Calculated properties

1. monoclinic F2H4N2Sn (C2/m), two-dimensional (2D) nanosheet, 1L nanosheet: rev-vdW-DF2 cleaving energy 0.46 J/m2
2. rhombohedral BiSbSeTe2 (R3m), two-dimensional (2D) nanosheet, 2 ML: PET-MAD-S 1.6+D3(BJ) (machine-learned potential) cleaving energy 0.36 J/m2
3. orthorhombic ClFeO (Pmmn), two-dimensional (2D) nanosheet, 1L nanosheet: rev-vdW-DF2 cleaving energy 0.23 J/m2
4. orthorhombic Mo3O12W (Amm2), two-dimensional (2D) nanosheet, 2 ML: rev-vdW-DF2 cleaving energy 0.28 J/m2
5. SnBiSbTe4 (C2/m), sheet, 1 layer: r2SCAN+rVV10 cleaving energy 0.30 J/m2
6. VHfTaSe6 (R3), sheet, 2 layers: PBE+D3(BJ) cleaving energy 0.55 J/m2
7. monoclinic S3Sb4Te3 (Cm), two-dimensional (2D) nanosheet, 2 ML: PBE+D3(BJ) cleaving energy 0.42 J/m2
8. orthorhombic BN (Fmm2), two-dimensional (2D) nanosheet, 4 ML: rev-vdW-DF2 cleaving energy 0.37 J/m2
9. orthorhombic Sb2Se3 (Pnma), two-dimensional (2D) nanosheet, 1L nanosheet: MACE-MPA-0+D3(BJ) (machine-learned potential) cleaving energy 0.52 J/m2
10. rhombohedral BiSbSe3 (R3m), two-dimensional (2D) nanosheet, 1L nanosheet: PET-OMAD-S+D3(BJ) (machine-learned potential) cleaving energy 0.67 J/m2
11. Mo3SSe5 (Cm), sheet, 1 layer: PBE+D3(BJ) cleaving energy 0.55 J/m2
12. monoclinic HfS2Se2Sn (P2/m), two-dimensional (2D) nanosheet, 2 ML: PBE+D3(BJ) cleaving energy 0.37 J/m2
13. beta-GaS (P63/mmc), sheet, 3 layers: PET-OMat-S+D3(BJ) (machine-learned potential) cleaving energy 0.30 J/m2
14. rhombohedral BrPZn2 (R3m), two-dimensional (2D) nanosheet, 2 ML: PBE+D3(BJ) cleaving energy 0.31 J/m2
15. tetragonal Cu2STe (P4mm), two-dimensional (2D) nanosheet, 3 ML: PBE+D3(BJ) cleaving energy 0.86 J/m2
16. monoclinic BiSbTe3 (P21/m), two-dimensional (2D) nanosheet, 1L nanosheet: CHGNet 0.3.0+D3(BJ) (machine-learned potential) cleaving energy 0.37 J/m2